DFT-r2SCAN gives Ti4Mo5Al23 in P4/mmm a modulus of rigidity (G) of 84 GPa and an elastic modulus (E) of 209 GPa.
r2SCAN+rVV10 gives CdI2-type platinum dioxide an exfoliation energy of 29.9 meV/Å².
DFT-r2SCAN gives interstitial He in LuNb3O6 in P6322 (remark: in a cell of 20 atoms) a binding energy (BE) of one additional He atom of -0.52 eV and a V(host + one He atom) − V(host) of 2.4 Å^3.
r2SCAN+rVV10 predicts that CdIn2SnP4 in I-42m has a formation energy per atom of -0.3 eV atom⁻¹.